{"compound": "tetragonal Co1 Zr2", "space_group": "I4/mcm, #140", "method": "r2SCAN", "mean Bader atomic volume of zirconium [Å3]": 18.0, "mean Bader atomic volume of cobalt [Å3]": 19.9}
{"compound": "monoclinic Ge1 Te4 Zr4", "space_group": "C2/m, #12", "method": "r2SCAN+rVV10", "density of states at the Fermi level with spin-orbit coupling [per eV per atom]": 0.41}
{"compound": "orthorhombic Ba1 K4 S8 V2", "space_group": "Ibam, #72", "method": "r2SCAN+rVV10", "mean Bader atomic volume of potassium [Å3]": 21.5, "mean Bader atomic volume of barium [Å3]": 26.1, "mean Bader atomic volume of vanadium [Å3]": 9.6, "mean Bader atomic volume of sulfur [Å3]": 33.8}
{"compound": "rhombohedral Ca2 La1 O6 Sb1", "space_group": "R3̄, #148", "method": "r2SCAN", "theoretical minimum vertical band gap in the presence of SOC [eV]": 4.98}
{"compound": "triclinic Al1 Au1 Te2", "space_group": "P1̄, #2", "method": "r2SCAN+rVV10", "hole DOS mass m_dh [m0]": 1.5, "effective density of states at the valence band edge at 300 K [cm⁻³]": 4.5e+19, "energy offset between the first and second valence bands [eV]": 0.09}
{"compound": "Y5GeSi2", "space_group": "I4/mcm", "method": "r2SCAN", "nearest-neighbour spacing d(Si–Si) [angstrom]": 2.76, "Y–Si nearest-neighbor distance [angstrom]": 2.93, "Y–Ge nearest-neighbor distance [angstrom]": 3.17}
{"compound": "Y2AuB2", "space_group": "Cmmm", "method": "r2SCAN", "magnetization [T]": 0.037, "spin polarization ratio at the Fermi level [%]": -2}
{"compound": "orthorhombic Ca1 Pt5 Si2", "space_group": "Immm, #71", "method": "r2SCAN", "reflectivity for light of wavelength 450 nm [%]": 53, "reflectivity for light of wavelength 550 nm [%]": 52, "reflectivity for light of wavelength 633 nm [%]": 55, "reflectivity for light of wavelength 650 nm [%]": 55}